First-principles data

Crystal & Space group & Functional & Result \\
\hline
C₆H₂CdN₂O₄ & P2₁/c & r²SCAN+rVV10 & mh* (DOS) 14 m₀; VB effective density of states at room temperature 1.3e+21 cm⁻³; VB1–VB2 splitting 0.00 eV \\
MoF₄ & Fmmm & r²SCAN+U+rVV10 & mh* (DOS) 11 m₀; VB effective density of states at room temperature 8.8e+20 cm⁻³; ΔE to next VB (same spin) 0.92 eV \\